Computed values

HSE06 predicts that the (100) surface plane of P1 S1 U1 (P4/nmm) (14.8 Å slab) (remark: doubtful: it includes the strain energy of another functional's geometry) has a surface formation energy of 1.0 J/m2.

r2SCAN predicts that a neutral manganese-site vacancy (VMn) in Ca2 Mn1 O4 (Cmce) (28-atom cell, chemical potentials of the pure elements) (remark: not the ground state; doubtful: two programs disagree under PBEsol) has an energy of formation of 10.8 eV.

N12 gives a two-dimensional (2D) nanosheet of Cl3 Mo1 N1 (P$\bar{1}$) (2-layer slab) a VBM depth below vacuum of 7.6 eV.

PBEsol gives Co1 In2 Ni1 Sb2 (R3m) (remark: without LO-TO splitting) a highest phonon wavenumber at q = 0 (without LO–TO splitting) of 198 cm-1.

r2SCAN gives Fe2 Ni1 W1 (I$\bar{4}$m2) a D(E) averaged from about 0.2 eV below to about 0.2 eV above E$_{F}$ of 0.598 states/eV per atom, an average electron speed at the Fermi level of 3.651 10⁵ m/s, a spin polarisation of the electronic states near the Fermi level of -36.51 % and a largest atomic spin magnetic moment of 2.564 μ_B.

PBEsol gives the (110) surface plane of C1 Hf3 N4 Zr2 (I4/mmm) (4.5 Å slab) a D(E) averaged from about 0.2 eV below to about 0.2 eV above E$_{F}$ of 0.481 states/eV per atom.

HLE17 gives a sheet of SnHgSe2 (R3m) (1 layer) a theoretical band gap E$_{g}$ of 0.8 eV.

N12-SX predicts that Ca2 Pb4 S1 Se3 Te2 (Pmmm) has a theoretical band gap E$_{g}$ of 1.3 eV.

r2SCAN+rVV10 gives Ge1 Se3 Sn1 (P2$_{1}$/c) a theoretical band gap E$_{g}$ of 1.0 eV.

PBEsol gives the (001) surface plane of V (Im$\bar{3}$m) (5.9 Å slab) a surface formation energy of 2.9 J/m2. In the lab, V (bcc, Im-3m) shows a mean surface energy of 2.5 J/m².

r2SCAN+rVV10 predicts that the (110) surface plane of Fe3 Ru1 Ti4 (P4/mmm) (8.4 Å slab) has a D(E) averaged from about 0.2 eV below to about 0.2 eV above E$_{F}$ of 0.761 states/eV per atom.

PBEsol predicts that the (100) surface plane of La1 Pd1 Sn2 (Cmcm) (11.2 Å slab) has a surface formation energy of 1.1 J/m2.

BLYP predicts that an indium-on-aluminum substitution (InAl) (6-fold site) in Al3 Pt2 (P$\bar{3}$m1) (1 of 27 replaced) has a D(E) averaged from about 0.4 eV below to about 0.4 eV above E$_{F}$ of 0.192 states/eV per atom.

HISS predicts that an indium-on-aluminum substitution (InAl) in Al1 Ge1 Ni4 (Pmc2$_{1}$) (1 of 4 replaced) has a D(E) averaged from about 0.4 eV below to about 0.4 eV above E$_{F}$ of 0.253 states/eV per atom.

HSE06 gives the (001) surface plane of Ca1 Ge2 Pd4 (P4$_{2}$/mnm) (5.8 Å slab) a theoretical band gap E$_{g}$ of 0.0 eV.

HSE06 gives an arsenic-on-sulfur substitution (AsS) (site 2 of 3) in a sheet of ordered SnS$_{1.2}$Se$_{0.8}$ (1 of 12 replaced) a theoretical largest eigenvalue gap in the neighborhood of the Fermi level of 1.270 eV and a theoretical energy gap between occupied and unoccupied states of 0.000 eV.

r2SCAN gives the (100) surface plane of K2 Na1 O4 Sb1 (I$\bar{4}$) (6.1 Å slab) (remark: doubtful: it includes the strain energy of another functional's geometry) a surface formation energy of 0.3 J/m2.

PBEsol gives Au substituting for Rh in Mg2RhSn (P63/mmc) (1 in 8) a substitutional energy of 0.1 eV.

LDA gives the (10-10) surface of VNiGa (P63/mmc) (10.7 Å film) an electron work function of 5.2 eV.

HSE06 gives a neutral zirconium-site vacancy (VZr) in N1 Sc1 Zn1 Zr2 (P4/mmm) (30-atom supercell) a D(E) averaged from about 0.4 eV below to about 0.4 eV above E$_{F}$ of 0.406 states/eV per atom.

HSE06 predicts that LiSbF6 (R-3) has a theoretical E$_{g}$^dir of 7.674 eV.

MACE-MPA-0 (machine-learned potential) predicts that a titanium-on-tungsten substitution (TiW) (site 1 of 2) in ordered W$_{0.8}$Mo$_{0.2}$C (P$\bar{6}$m2) (1 of 16 replaced) has a substitutional energy of -0.5 eV.

rev-vdW-DF2 gives Cd substituting for Si in orthorhombic PtSi (Pnma) (1 in 16) a D(E) averaged from about 0.4 eV below to about 0.4 eV above E$_{F}$ of 0.236 states/eV per atom.

PET-OMat-S (machine-learned potential) predicts that Al3 Co2 Ti3 (P$\bar{6}$2m) has a B$_{0}$ of 129 GPa.